First-principles data

With r²SCAN, we obtain for K2SnBr6 in Fm-3m (using the K2SnCl6 cell parameters) a mean nearest-neighbour distance of 2.778 angstrom and an average first-shell bond length around the Br site of 2.561 angstrom.
With r²SCAN, we obtain for Au3Ag4Cu2Bi3 in P3m1 (on the lattice of Au3Ag4Cu2Sn3) a mean nearest-neighbour distance of 2.761 angstrom and an average of the 12 shortest interatomic distances from the Bi site of 3.056 angstrom.
Calculations on Ag6SeO6 in R-3 (+2% biaxial strain in the (11-20) plane, other dimensions held) with r²SCAN yield a mean nearest-neighbour distance of 2.001 angstrom, a d_min(O–first shell) of 1.846 angstrom and a longest O bond length in the first coordination shell of 1.846 angstrom.
Calculations on rhombohedral BiFeO3 in R3c (shear strain of +1.8% between the [1-100] and [11-20] directions) with HSE yield a mean nearest-neighbour distance of 2.000 angstrom, a d_min(Fe–first shell) of 1.941 angstrom and a longest Fe bond length in the first coordination shell of 2.149 angstrom.